Simulation summary

Q: What does r2SCAN give for monoclinic ZrSiAs2 in No. 6?
A: The volume-normalised absorption cross-section of a small spherical particle in water over 400–700 nm is 7.4 μm²/μm³ and the volume-normalised absorption cross-section of a small spherical particle in water over 700–1350 nm is 2.3 μm²/μm³.